Computed values

Calculations on the (11-20) surface of La2FePdO6 (space group R-3) (5.6 Å film) with HISS (remark: not the ground state) yield a net magnetic moment of 0.40 μB/atom.